Computed values

A Ni_Si center in diamond cubic Si (charge +1, spin 1/2, about C3v symmetry) was studied in HSE06 (remark: sensitive to the k-mesh), where its net unpaired spin on all nickel atoms combined equals 0.34 electrons and its net unpaired spin on all silicon atoms combined equals 0.66 electrons.